GGA-PBE gives monoclinic NiCoGeSi (P2_1) (+0.8% biaxial strain in the (001) plane) an electronic DOS in a window of about ±0.2 eV centered on the Fermi energy of 0.488 states/eV per atom, a strain energy of 1.099 meV/atom and an average in-plane stress (σ_xx + σ_yy)/2 (tensile > 0) of 1.747 GPa.

In the lab, GaSb (zincblende, F-43m) shows a density of 5610 kg/m³ (298 K). GGA-PBE predicts that wurtzite GaSb has a ρ_calc of 5.296 g/cm3, an average nearest-neighbour interatomic distance of 2.688 angstrom, a lattice constant a of 4.381 angstrom, a c-axis lattice parameter of 7.224 angstrom and an average nearest-neighbor distance at the 4-coordinate Sb site of 2.692 angstrom.